DFT results

r2SCAN+rVV10//rev-vdW-DF2 run on an adlayer of atomic O on Si-terminated C54-TiSi2(111), 1.36 nm² cell (remark: not checked against measurements; the surface itself rearranges; lies above a mixture of thinner and denser layers in rev-vdW-DF2; may be far too high, as forms that rebuild the surface were set aside) finished: mean formation energy per adsorbate at 15.4 per nm², against O2(g) = -4.02 eV
r2SCAN ΔSCF on HSE06 geometries run on SiO2 on (001) silicon, Si atom (bonded to 1 H at 1.48 Å and 3 Si at 2.31 to 2.35 Å; bonded to the added H; 2.0 Å into the Si from the interface) at N on Si's site with added H (charge 0; 3.5 Å into the Si from the interface) in a stack (remark: atoms' shifts narrowly missed their lab check; one small model of the interface; the frozen core made Si's shifts 12% too large in test molecules) finished: Si 2p BE shift (zero at the mean line inside defect-free Si) = -0.09 eV
HSE06 hybrid DFT run on m-HfO2, complex formed by a C-for-O substitution and a C-for-O substitution (C_O–C_O), charge -1, spin 1/2, on the O site with 4 Hf at a mean 2.20 Å and the O site with 3 Hf at a mean 2.08 Å, about C1 symmetry, nucleus: O with 3 Hf at 2.02 to 2.14 Å, 2.97 Å from the atom with the most spin finished: smallest-magnitude principal value of the ¹⁷O hyperfine tensor = -1.73 MHz, oxygen-17 hyperfine interaction tensor eigenvalue with the middle absolute value = -1.82 MHz, principal component of A(¹⁷O) with the largest absolute value = -11.7 MHz, core-polarization contribution to the ¹⁷O isotropic hyperfine coupling constant = 2.45 MHz
TASK run on an O vacancy with added 2 H near the interface of nitrided SiO2 on the polar faces of 4H-SiC, 0.9 Å into the amorphous SiO2 from interface 1, the Si face, (0001), of 4H-SiC against nitrided SiO2 (remark: one site in one model; shallow levels aren't counted) finished: lowest-formation-energy charge state with the Fermi level at the valence band edge of 4H-SiC = 2 e, q(E_F = E_C), 4H-SiC = 0.00 e
HSE06 hybrid DFT run on amorphous Al2O3 capped with amorphous ZrO2, O atom (bonded to 4 Al at 1.82 to 2.12 Å; 3.9 Å into the amorphous Al2O3 from the interface) in a stack (remark: one small model of the interface) finished: IAO-derived net atomic charge q(O) in the ground state = -0.86 e
HSE06 hybrid DFT run on BN [F-43m], vacancy of B, charge -2, spin 1/2, about C3v symmetry, nucleus: B with 4 N at 1.48 to 1.61 Å, 4.02 Å from the atom with the most spin, mean of 3 alike finished: e²qQ/h for ¹¹B = -1.28 MHz, EFG asymmetry parameter η = 0.23, net spin within the atom's Voronoi cell = 0.002 electrons, integrated p spin density inside the atomic PAW sphere = 0.001 electrons
r2SCAN+rVV10 run on amorphous WO3 with 4.1 OH per nm² (a model of tungsten's native oxide), reaction O-H* + Hf(NMe2)4 → O-Hf(NMe2)3* + HNMe2 (Hf(NMe2)4 = tetrakis(dimethylamido)hafnium) at a full inhibitor layer of trimethoxy(propyl)silane (bound by Si(nPr)(OMe)3 + H* → SiC5H13O2* + CH4O; 2.0 per nm²), less one molecule per cell,, 1.46 nm² cell (remark: not checked against measurements; from a constrained structure, not a true saddle; one patch of a glass that a learned potential made) finished: energy of the transition state with respect to the separated reactants = -0.71 eV, barrier height measured from the adsorbed state = 0.37 eV, ΔE_TS, inhibited minus uninhibited surface, each at its best site = 0.69 eV
LAK + Landauer transport run on Σ7 (321)[-111] symmetric tilt grain boundary in rock-salt TaC (remark: the same calculation in r2SCAN missed its lab check on pure metals' clean boundaries) finished: areal resistance = 1.43 fΩ m², mean electron reflectivity = 61.3 %, areal Landauer conductance = 0.4299 ×10¹⁵ S/m²
HSE06 hybrid DFT run on substitutional defect Ag_S in an unsupported 2H-MoS2 sheet one monolayer thick (remark: a lower bound, as the guest's own compounds aren't counted; not checked against measurements) finished: ΔE_f, neutral charge state, Mo-rich, Ag supplied by fcc Ag = 1.74 eV, ΔE_f, neutral charge state, S-rich, Ag supplied by fcc Ag = 3.21 eV
HSE06 on r2SCAN geometries run on amorphous ternary oxide containing gallium and zinc in a mole ratio of 1 to 1, O atom (bonded to 2 Ga and 1 Zn at 1.84 to 1.95 Å) (the lower in coupling of 2 such), defect-free, quenched sample 2 (remark: such values missed their lab check; a learned potential made the glass) finished: C_Q(¹⁷O) = 4.98 MHz
r2SCAN with HSE06 band edges run on beta-Si3N4 [P63/m], Fe on Si's site (remark: this method missed its lab check) finished: most positive stable charge = 1 e, lowest stable defect charge state = -2 e
ωB97M-V//r2SCAN+rVV10 run on hydroxylated monoclinic ZrO2(-111), with 4.5 bridging OH per nm², reaction O-H* + MoOCl4 → O-MoOCl3* + HCl, 1.33 nm² cell (remark: r2SCAN+rVV10 missed its lab check on barriers; a lower path may exist; includes a rearrangement of the surface) finished: barrier height measured from the adsorbed state = 0.63 eV
scalar-relativistic r2SCAN run on F–Ar pair (neutral atoms, isolated), lowest electronic state found, the interaction energy over the bare nuclei's repulsion (remark: not checked against measurements) finished: screening function Φ(R = 0.35 Å) = 0.159, screening function Φ(R = 0.4 Å) = 0.133, screening function Φ(R = 0.45 Å) = 0.113, screening function Φ(R = 0.5 Å) = 0.0965, screening function Φ(R = 0.6 Å) = 0.0655, screening function Φ(R = 0.7 Å) = 0.0429
r2SCAN + T-matrix and Boltzmann transport run on 4H-SiC, Si vacancy, 4H polytype, hexagonal (h) Si site, charge +2, no free-carrier scattering, 1e20 defects/cm³ (remark: this method missed its lab check on dopants that give free carriers; the defect's scattering is probably a little low; the change in the bonds probably reaches beyond the atoms calculated; a lower structure may have been missed; this charge state may not be the stable one; sensitive to a small gap between the defect's levels) finished: mean phonon-defect scattering rate τ⁻¹ at a frequency of 2 THz = 1.8 ns⁻¹, mean phonon-defect scattering rate τ⁻¹ at a frequency of 3 THz = 9.3 ns⁻¹, mean phonon-defect scattering rate τ⁻¹ at a frequency of 4 THz = 30 ns⁻¹, mean phonon-defect scattering rate τ⁻¹ at a frequency of 6 THz = 150 ns⁻¹, mean phonon-defect scattering rate τ⁻¹ at a frequency of 8 THz = 260 ns⁻¹, mean phonon-defect scattering rate τ⁻¹ at a frequency of 12 THz = 160 ns⁻¹
scalar-relativistic r2SCAN run on S–Ir pair (neutral atoms, isolated), lowest electronic state found, relative to the separate atoms (remark: not checked against measurements; lacks spin-orbit coupling, which matters here) finished: pair interaction energy at an interatomic distance of 1.6 Å = 0.898 eV, pair interaction energy at an interatomic distance of 1.8 Å = -3.467 eV, pair interaction energy at an interatomic distance of 2 Å = -4.811 eV
r2SCAN+rVV10 run on Li-In co-doped wurtzite ZnO with 16.7% Li and 16.7% In on the cation sites, stress-free, one quasi-random Zn32Li8In8O48 cell (remark: not checked against measurements) finished: thickness-extensional coupling factor squared, k_t² = 26.0 %
RPBE run on H2O on clean Ti(0001), coverage 0.84 per nm², intact (remark: the slab's magnetism is unchecked; at best metastable, as a reacted form is lower in r2SCAN+rVV10) finished: shortest interfacial O-Ti bond, adsorbate O to substrate Ti = 2.22 Å
GGA-PBEsol run on OH-covered β-Ga2O3(010) with 5.8 terminal OH nm⁻² and 5.8 bridging OH nm⁻², band of the bend of OH bonded to two Ga (mixed with the bend of OH bonded to Ga; the 5th highest in wavenumber of 6 such; 5 modes per cell), 1.4 nm² cell (remark: not checked against measurements; rough, from few k-points) finished: infrared intensity per cell, sum of the two in-plane polarizations = 580 km/mol
RPBE//rev-vdW-DF2 run on the reaction SiC* → C* + Si* on Al-terminated Al3Ti(110) finished: transition-state energy relative to the adsorbed reactant = 1.05 eV
harmonic transition-state theory on optB88-vdW//rev-vdW-DF2 run on the reaction CH2* → CH* + H* on Ir(211) (remark: the same calculation in rev-vdW-DF2 missed its lab check on barriers) finished: log10 k_fwd (s⁻¹) at 200 °C = 7.5, log10 k_fwd (s⁻¹) at 300 °C = 8.4, log10 k_fwd (s⁻¹) at 400 °C = 9.0, log10 of the reverse reaction rate per site in s⁻¹ at unit coverages and 300 °C = 5.3
scalar-relativistic MP2 run on Ca–Rb pair (neutral atoms, isolated), lowest electronic state found, relative to the separate atoms (remark: not checked against measurements) finished: pair interaction energy at an interatomic distance of 1.5 Å = 26.93 eV, pair interaction energy at an interatomic distance of 1.6 Å = 20.01 eV, pair interaction energy at an interatomic distance of 1.8 Å = 11.52 eV, pair interaction energy at an interatomic distance of 2 Å = 6.720 eV, pair interaction energy at an interatomic distance of 2.2 Å = 4.411 eV, pair interaction energy at an interatomic distance of 2.4 Å = 3.050 eV
r2SCAN ΔSCF run on a-In2O3, In atom (with a share of the trapped electrons; neighbours O at 2.07, 2.12, 2.17 and 2.50 Å; nearest metal In at 2.89 Å; 1.9 Å from the defect) at an O vacancy holding one H (charge -1; as H on metal; the missing O was bonded to 3 In; nearest metals In at 1.4 Å, In at 1.9 Å, In at 2.3 Å, In at 3.1 Å and In at 3.8 Å) (remark: not checked against measurements; a learned potential made the glass; metals trap two of the electrons, and in HSE06 such forms are almost never as stable as charge +1; without the cell's charged background, about 0.2 eV higher per unit of positive charge) finished: In 3d binding energy relative to the average for indium in the defect-free film = -0.37 eV
LAK on r2SCAN geometries run on a-InGaZnO4, Ga atom (neighbours O at 1.83, 1.85, 1.88 and 1.90 Å; nearest metal In at 3.02 Å; 4.47 Å from the defect) at an O vacancy (charge +1; the missing O was bonded to 2 In and 2 Ga; nearest metals In at 2.0 Å, Ga at 2.1 Å, Ga at 2.3 Å, In at 2.6 Å and Zn at 2.9 Å) (remark: a learned potential made the glass; it may ionize in a larger cell; this form is never the stable one in HSE06) finished: s-projected atomic spin population (PAW sphere) = 0.008 electrons, p component of the local spin magnetization in the PAW sphere = 0.008 electrons, d-orbital spin population in the atom's PAW sphere = 0.002 electrons
binary-encounter-Bethe (BEB) theory on Hartree-Fock orbitals with an ωB97M-V threshold run on gaseous BCl2(NEtMe), name: dichloro(ethylmethylamino)borane (remark: not checked against measurements) finished: total electron-impact ionization cross section at 70 eV = 17.4 Å², total electron-impact ionization cross section at 100 eV = 17.0 Å², total electron-impact ionization cross section at 200 eV = 13.4 Å², total electron-impact ionization cross section at 500 eV = 7.85 Å², total electron-impact ionization cross section at 1000 eV = 4.75 Å²
r2SCAN meta-GGA run on W [Im-3m], Li on W's site at the top of the slip by 1/2[11-1] on (112) (remark: not checked against measurements) finished: ΔE_seg (site adjacent to the fault plane, nearest position, negative = segregation favored) = -0.697 eV
optB88-vdW//r2SCAN+rVV10 run on pristine Mo(110), reaction EtI → I* + C2H5* (EtI = iodoethane), 1.12 nm² cell (remark: not checked against measurements) finished: ΔE_rxn (separated reactants → adsorbed products) = -3.26 eV
optB88-vdW//r2SCAN+rVV10 run on wz-CoO(0001) with 5.7 bridging OH nm⁻², as a model of the native oxide on cobalt, reaction OH* + BuPO3H2 → O2P(OH)Bu* + H2O (BuPO3H2 = butylphosphonic acid), 1.40 nm² cell (remark: not checked against measurements; this method nearly closes the oxide's gap) finished: ΔE_rxn (separated reactants → adsorbed products) = -2.48 eV, reaction energy between isolated reactants and isolated products = -1.29 eV, energy of desorption of the volatile product = 1.19 eV
optB88-vdW//rev-vdW-DF2 run on formation of C* and O* from CO* on Rh(111) already covered by 9.9 CO per nm², 1.01 nm² cell (remark: not checked against measurements) finished: reaction energy E_rxn, non-interacting separate adsorbates = 1.71 eV
rev-vdW-DF2 run on clean copper (111) surface, ordered monolayer of the thiol C6H5F9S (R-SH → RS* + ½ H2, R = 1H,1H,2H,2H-perfluorohexyl), 2.6 molecules per nm², 1 per cell (remark: this kind of calculation missed its lab check; without the metal adatoms that real thiolates bind) finished: SAM thickness (uncoated surface's top atom to molecules' top atom, H atoms excluded) = 7.6 Å
r2SCAN with half a core hole run on amorphous In-Ga-Zn oxide (In:Ga:Zn = 1:1:4), O atom (neighbours Zn at 1.99 Å (which has 4 O), Zn at 2.01 Å (4 O), Zn at 2.11 Å (4 O), In at 2.18 Å (6 O)), defect-free, quenched sample 4, 1 eV broadening, energy scale calibrated to ZnO's measured peak (remark: not checked against measurements; a learned potential made the glass) finished: absolute height of the 1st of 2 peaks in the oxygen K-edge absorption spectrum = 1.09 Mb, O K-edge absorption cross section at the 2nd of 2 peaks = 0.48 Mb
HSE06 (partly with r2SCAN force constants) + T-matrix and Boltzmann transport run on diamond-cubic Ge, substitutional Br (Br_Ge), charge +1, no free-carrier scattering, 1e20 defects/cm³ (remark: the same calculation in r2SCAN missed its lab check on dopants that give free carriers; rough, as its electronic state depends on the k-points; rough, as an atom is too loosely held to be harmonic) finished: lattice thermal conductivity suppression (1 − κ_L/κ_L,0) at 300 K = 54 %, 300 K thermal resistivity rise due to defects = 17 m K/kW
CCSD(T)//PBE0-D3(BJ) run on gas-phase reaction CH2CHCHCCH2 → CH2CCHCCH + H2 (remark: the same calculation in ωB97M-V missed its lab check on main-group barriers) finished: single-step activation enthalpy at 298 K = 350.0 kJ mol⁻¹